When MgBe25Te26 (P3) is calculated with DD-r²SCANH with spin-orbit coupling, the theoretical bandgap energy is 3.00 eV. When AcP (Fm-3m) is calculated with HSE06, the theoretical bandgap energy is 0.54 eV. We ran r2SCAN on KBaGeNbO6 (F-43m) and found that its theoretical bandgap energy is 3.39 eV. We ran r2SCAN on ZrSn3O8 (Immm) and found that its theoretical bandgap energy is 2.51 eV. We ran HSE06 on ordered CdSnAs0.5P1.5 (C2) and found that its theoretical bandgap energy is 0.97 eV. When Li2CuIn2AlTe6 (I-42d) is calculated with r2SCAN, the theoretical bandgap energy is 1.49 eV. We ran G0W0 with spin-orbit coupling on B2AsP (I-42d) and found that its theoretical bandgap energy is 2.01 eV. When RuC (F-43m) is calculated with r²SCAN+rVV10, the theoretical bandgap energy is 0.81 eV. We ran G0W0 with spin-orbit coupling on rutile germanium dioxide (P4_2/mnm) and found that its theoretical bandgap energy is 4.40 eV. Experiment gives it a band gap of 4.68 eV (rutile). We ran DD-r²SCANH with spin-orbit coupling on W2TeS3 (R3m) and found that its theoretical bandgap energy is 1.38 eV. We ran QSGW on BeAlAsTe (P3m1) and found that its theoretical bandgap energy is 3.17 eV. When Ca3Mg6Sn2Si3 (P6_3/m) is calculated with HSE06, the theoretical bandgap energy is 0.47 eV. When rock-salt MgSe (Fm-3m) is calculated with HSE06, the theoretical bandgap energy is 2.68 eV. In experiments on MgSe (zincblende, F-43m), the band gap is 4.0 eV. When tin dioxide (Pnma) is calculated with HSE06, the theoretical bandgap energy is 3.37 eV. In the lab, SnO2 (phase not stated) shows a band gap of 3.5 eV (approximate value, undoped n-type). When Ni3CuBe4 (Im-3m) is calculated with r2SCAN, the theoretical bandgap energy is 0.00 eV. When B2P2O7F2 (P1) is calculated with HSE06, the theoretical bandgap energy is 9.02 eV.